Computed values

1. TlCl(110)/cubic ZnS(110) stack: r²SCAN+rVV10 work of separation 0.606 J/m², shortest distance across 2.45 Å, interface dipole -1.36 eV
2. MoP(10-11)/Al5C3N(0001) stack: r²SCAN+rVV10 (remark: this method failed a lab check: work of separation) work of separation 1.75 J/m²